Simulation summary

Formula & System & Method & Remark & Infrared band strength per cell, summed over the two in-plane axes [km/mol] \\
\hline
(101) surface of α-cristobalite SiO2 with 4.9 Q³ silanols/nm² & band of the O-H stretch of hydrogen-bonded OH bonded to Si (one mode per cell) at the reacting site before the step Zn-O-H* + Hf(NMe2)4 → Zn-O-Hf(NMe2)3* + HNMe2 (earlier: ZnMe2 binds at O-H and loses Me as CH4, then H2O replaces the grafted group's Me with OH, releasing CH4), 1.6 nm² cell & DFT-PBEsol & not checked against measurements; rough, from few k-points & 2000 \\